| Formula | Space group | System | Functional | Remark | Result |
|---|---|---|---|---|---|
| carborundum (SiC) | #216 | fully relaxed (111)[1-10] shear deformation | DFT (r2SCAN) | - | strain normal to the shear plane at 21% shear strain 0.2 %; strain normal to the shear plane at 24.5% shear strain 0.1 %; strain normal to the shear plane at 28% shear strain 0.1 %; strain normal to the shear plane at 31.5% shear strain 0.0 %; strain normal to the shear plane at 35% shear strain -0.2 %; strain normal to the shear plane at 38.5% shear strain -0.3 % |
| β-Si3N4(10-10) surface with 4.5 NH2 groups and 4.5 NH groups per nm² | - | etch step (*N)3Si(NH2) + HF(g) + NH3(g) → (*N)3SiF + NH3(g) + NH3(g) (HF replacing NH2, with NH3 as the proton's relay), A_cell = 1.32 nm² | HSE06-D3(BJ)//r2SCAN+rVV10 | not checked against measurements | combined adsorption energy E_ads of both molecules in the pre-reaction complex (negative if favourable) -1.38 eV; relative energy of the separated products (separated reactants = 0) -0.88 eV; energy of the separated products relative to the separated reactants for the best site found -1.01 eV; reaction energy ΔEr (free reactants to adsorbed products, desorption excluded) -1.64 eV; combined desorption energy of the two volatile products 0.75 eV |
| OH-covered SiO2 (101) surface (α-cristobalite model) with 4.9 (Si-O)3Si-OH groups per nm² | - | etch step (*NH)(*O)2SiF + HF(g) → (*O)2SiF2···*NH2 (HF adding across the Si-N back bond; NH in place of one of the site's O neighbours), 1.63 nm² slab cell | ωB97M-V//r2SCAN+rVV10 with a CCSD(T) cluster correction | r2SCAN+rVV10 missed its lab check on barriers | intrinsic activation energy (relative to the adsorbed reactant) 1.19 eV; energy of the transition state relative to the isolated reactants 0.80 eV; reverse reaction barrier 1.17 eV |
| amorphous phase of In-Ga-Zn-O with 1:4:1 cation stoichiometry | - | Ga atom (bonded to 4 O; 3.53 Å from the defect) at interstitial H (charge +1; as a hydroxyl; nearest metals In at 2.5 Å, In at 2.7 Å, Ga at 3.0 Å, In at 3.2 Å and In at 3.3 Å) | DFT (r2SCAN) | not checked against measurements; a learned potential made the glass; without the cell's charged background, about 0.2 eV higher per unit of positive charge; with the core hole its sign may differ | initial-state gallium 1s core-electron binding energy minus its mean value in the film without defects -0.05 eV; Ga 1s BE shift (initial state only, same atom, defective minus pristine) 0.22 eV |
| the gas-phase dissociative ionization e⁻ + SnMeCl3 → SnCl3⁺ + CH3 + 2 e⁻ | - | - | CCSD(T)//ωB97X-D3(BJ) | not checked against measurements | thermodynamic threshold (T = 0 K) 11.60 eV |
| InBr⁻ formation by electron attachment to gas-phase InClBr with loss of a neutral chlorine atom | - | - | B2GP-PLYP-D3(BJ)//ωB97X-D3(BJ) | not checked against measurements | thermodynamic threshold (T = 0 K) 1.32 eV |
| the reaction CH3C* → CH3* + C* on Si-terminated tetragonal WSi2(112) | - | - | rev-vdW-DF2 | this method missed its lab check | Ea from the adsorbed reactant 2.31 eV |
| amorphous InGaZnO4 of low density (4.75 g/cm³) | - | O atom (bonded to 2 In and 1 Ga; 3.94 Å from the defect) at interstitial H (charge +1; as a hydroxyl; nearest metals In at 2.6 Å, In at 2.6 Å, Ga at 2.8 Å, Zn at 3.4 Å and In at 3.5 Å) | LAK on r2SCAN geometries | such values missed their lab check; a learned potential made the glass | NQCC C_Q for ¹⁷O 4.61 MHz |
| gas-phase reaction WCl5(OtBu) → WCl5 + OtBu | - | - | r2SCAN-D4//PBE0-D3(BJ) | not checked against measurements; spin-orbit coupling is treated only roughly | bond-breaking enthalpy at 298 K 293.6 kJ mol⁻¹ |
| bare W(110) | - | MoF6 adsorbed on a full inhibitor layer of acetylacetone (enol) (bound by Hacac → C5H7O2* + ½ H2; 2.7 per nm²), less one molecule per cell,, 1.48 nm² cell | r2SCAN+rVV10 | - | shortest fluorine–tungsten distance, from the molecule to the surface 2.00 Å; vertical distance of the precursor's Mo above the undisturbed layer's highest heavy atom -0.6 Å; Bader charge of the adsorbate -1.89 e |
| gas-phase dissociative ionization e⁻ + IrMe3 → IrMe2 + CH3⁺ + 2 e⁻ | - | - | PBE0-D3(BJ)//ωB97X-D3(BJ) | not checked against measurements | thermodynamic threshold (T = 0 K) 12.65 eV |
| hydroxylated α-Al2O3(0001), with 15.3 bridging OH per nm² | - | reaction O-H* + (O)2Hf(NEtMe)2* → (O)3Hf(NEtMe)* + HNEtMe (later ligand exchange; following O-H* + Hf(NEtMe)4 → O-Hf(NEtMe)3* + HNEtMe and then O-H* + O-Hf(NEtMe)3* → (O)2Hf(NEtMe)2* + HNEtMe; the grafted Hf is bonded to two O and one OH of the surface), 1.37 nm² cell | HSE06-D3(BJ)//r2SCAN+rVV10 | r2SCAN+rVV10 missed its lab check on barriers | barrier height 0.08 eV; ΔE‡_rev (adsorbed products) 0.97 eV; Ea,overall incl. desorption (largest energy increase from any state to a later one) 0.97 eV |
| the reaction CH3OH* → CH3O* + H* on Co/Si-terminated CoSi2(110) | - | - | harmonic transition-state theory on r2SCAN+rVV10//rev-vdW-DF2 | the same calculation in rev-vdW-DF2 missed its lab check on barriers | 200 °C forward rate constant, log10(k/s⁻¹) 9.2; 300 °C forward rate constant, log10(k/s⁻¹) 9.8; 400 °C forward rate constant, log10(k/s⁻¹) 10.2; log10 of the reverse reaction rate per site in s⁻¹ at unit coverages and 300 °C -0.3; log10 of the probability of reaction per surface impingement from the gas at 300 °C -0.3 |
| W_i in amorphous WSi2 | - | largest interstitial voids as initial sites, relaxed, arithmetic mean over sites | DFT (r2SCAN) | a learned potential made the glass | net Bader charge on W in the relaxed resting position 0.21 e; volume of the Bader basin of W at its resting site 15.8 Å³; atomic magnetic moment of W at a local energy minimum 0.0 μ_B; shortest interatomic distance from W after relaxation 2.43 Å |
| F at the Σ7 (321) symmetric tilt boundary with a [-111] tilt axis in fcc rhodium | - | boundary loaded with 1.23 solute atoms per nm² | DFT (r2SCAN) | this method missed its lab check | lowest segregation energy E_seg,min with respect to the most stable solute site in bulk Rh (negative if bound) -1.40 eV |
| Ag at the [1-210](10-11) STGB in hcp Ru (tilt axis [1-210], boundary plane (10-11)) | - | one solute per 0.66 nm² of boundary area | DFT (PBEsol) | only its sign in r2SCAN was checked against measurements | solute-induced change in the work of separation per solute atom in the Rice-Wang model, lowest-energy site on either fracture surface (negative = embrittling) -1.75 eV |
| 2H-molybdenum(IV) selenide | #194 | Si interstitial | hybrid DFT (HSE06) | a lower state may be missing; this method missed its lab check | charge-state transition level (+2/0) referenced to the VBM 0.34 eV; charge-state transition level (+2/0) under the CBM 1.07 eV |
| HfCl4 adsorbed on hydroxylated monoclinic HfO2(-111), with 2.3 terminal OH and 2.3 bridging OH per nm² | - | coverage 0.76 per nm², reacted: split into HfCl3 (on Hf and O) and Cl (on Hf), 1 Hf-Cl bond opened | r2SCAN+rVV10 | not checked against measurements; other products may be lower | ΔE_ads, reactive, from the gas phase (exothermic < 0) -3.20 eV |
| reaction 13/3 [Al(CH3)2Cl]2(g) + TiI4(g) → Al3Ti(s) + 13/3 Al(CH3)Cl2(g) + 4/3 AlI3(g) + 13 CH3(g) | - | - | CCSD(T) with measured sublimation enthalpies and rev-vdW-DF2's formation energy of the solid | - | reaction enthalpy at 298 K 27.07 eV |
| amorphous phase of In-Ga-Zn-O with 10:1:1 cation stoichiometry | - | Ga atom (bonded to 5 O; 3.41 Å from the defect) at interstitial H (charge -1; as H on metal; nearest metals In at 2.0 Å, In at 2.0 Å, In at 2.5 Å, In at 3.0 Å and Zn at 3.1 Å) | HSE06 on r2SCAN geometries | such values missed their lab check; a learned potential made the glass; usually not the lowest form at this charge | ⁷¹Ga C_Q 12.6 MHz |
| pre-reaction complex of the gas-phase reaction HfCl4 + C6H5OH → Hf(OC6H5)Cl3 + HCl | - | singlet; second reactant: a molecular model of a phenolic hydroxyl; surface modeled: an oxidised carbon mask, or a resist | PBE0-D3(BJ)//ωB97X-D3(BJ) | not checked against measurements | enthalpy minus the summed enthalpies of the isolated reactants, all at 298 K -56.6 kJ mol⁻¹ |
| aluminium nitride (AlN) | #186 | bismuth replacing nitrogen at the prismatic stacking fault on the (11-20) plane, displacement vector 1/2[1-101], charge state 0 | HSE06 on r2SCAN geometries | not checked against measurements | ΔE_seg (site adjacent to the fault plane, nearest position, negative = segregation favored) -1.651 eV |
| amorphous Ga-Zn oxide (Ga:Zn = 1:2) | - | Ga atom (bonded to 4 O; 3.54 Å from the defect) at an O vacancy (charge 0; the missing O was bonded to 2 Ga and 2 Zn; nearest metals Ga at 1.6 Å, Ga at 1.7 Å, Zn at 2.6 Å, Zn at 2.8 Å and Zn at 3.3 Å) | HSE06 on r2SCAN geometries | such values missed their lab check; a learned potential made the glass; includes a lasting rearrangement of the glass | ⁷¹Ga C_Q -24.7 MHz |
| the gas-phase dissociative ionization e⁻ + ZrClBr → ZrCl + Br⁺ + 2 e⁻ | - | - | r2SCAN-D4//ωB97X-D3(BJ) | not checked against measurements; a ground state's spin is unsure | thermodynamic threshold (T = 0 K) 16.47 eV |